compound & system & method & remark & segregation energy E$_{seg}$, referenced to the lowest-energy site in bulk Cu (negative means segregation is favorable) [eV] \\
\hline
C interstitial at the asymmetric Σ27 (1 $\bar{4}$ 1)/($\bar{1}$1 $\bar{4}$ 5) grain boundary in fcc Cu (35.4° misorientation) & 65 sites prescreened with a machine-learned potential, this one at rank 22 from the most stable, 1.23 solute atoms per square nanometre & DFT (PBEsol) & not checked against measurements & -0.67 \\